- LaAsO3 (space group R3m): DFT-r2SCAN calculated band gap 4.4 eV
- SrCaTi2SnO8 (space group Cm): DFT-PBEsol highest zone-centre vibration of the computed cell 669.1 cm⁻¹